{"compound": "CH adsorbed on Ir(111) precovered with 3.9 C per nm²", "system": "1.03 nm² cell", "method": "optB88-vdW//rev-vdW-DF2", "remark": "the same calculation in rev-vdW-DF2 missed its lab check on clean surfaces; the search may have missed a lower arrangement of the layer", "formation energy (against CH4(g) and H2(g)) [eV]": 0.94, "change in adsorption energy from the clean surface (positive if weaker) [eV]": 0.45}
{"compound": "CH3CH(CH3)O adsorbed on Mo(110)", "method": "RPBE//rev-vdW-DF2", "remark": "the same calculation in rev-vdW-DF2 missed its lab check", "formation energy (against CH4(g), H2O(g) and H2(g)) [eV]": 1.69}
{"compound": "N_O in low-density a-InGaZnO4 (4.75 g/cm³)", "system": "on a threefold O site with Ga (1.86, 1.89 Å) and In (2.23 Å) neighbors in the defect-free host, Fermi energy at the conduction band edge, with respect to ½N2 and ½O2", "method": "HISS", "remark": "a learned potential made the glass; not checked against measurements, and a related check on crystals missed; one site in one model; includes a lasting rearrangement of the glass", "formation energy (charge +1) [eV]": 5.97}
{"compound": "Al/Ir-terminated IrAl(110) with adsorbed AlCl3F", "method": "RPBE//rev-vdW-DF2", "remark": "the same calculation in rev-vdW-DF2 missed its lab check; some starts fell apart, so it may be short-lived", "formation energy (against Al(s), HCl(g), HF(g) and H2(g)) [eV]": -4.60}
{"compound": "CH2CHCHCHCHCH ring adsorbed on Cu(111)", "method": "r²SCAN+rVV10//rev-vdW-DF2", "remark": "the same calculation in rev-vdW-DF2 missed its lab check", "formation energy (against CH4(g) and H2(g)) [eV]": 6.54}
{"compound": "N on O's site in amorphous In-Ga-Zn oxide (In:Ga:Zn = 1:1:4)", "system": "at an O site originally bonded to Zn at 1.90 Å, Zn at 1.91 Å, In at 2.07 Å, Fermi level at the conduction band minimum, against ½N2 and ½O2", "method": "HISS", "remark": "a learned potential made the glass; not checked against measurements, and a related check on crystals missed; one site in one model; may include the glass's own relaxation", "formation energy (charge -1) [eV]": 3.45}
{"compound": "a-In-Ga-O (In:Ga = 1:2) containing an O_i defect", "system": "at a site where it rests at charge 0 as a peroxide ion, with O bonded to Ga at 1.95 Å, In at 2.31 Å, In at 2.54 Å, and O bonded to In at 2.19 Å, In at 2.22 Å, In at 2.49 Å, Fermi level at the conduction band minimum, against ½O2", "method": "DFT-r2SCAN", "remark": "a learned potential made the glass; not checked against measurements, and a related check on crystals missed; a single hole may be bound too weakly; one site in one model", "formation energy (charge -1) [eV]": -0.66}
{"compound": "Al(Me-amd) adsorbed on Rh(111)", "system": "Me-amd: N,N'-dimethylacetamidinate", "method": "RPBE//rev-vdW-DF2", "remark": "the same calculation in rev-vdW-DF2 missed its lab check", "formation energy (against Al(s), CH4(g), NH3(g) and H2(g)) [eV]": 3.04}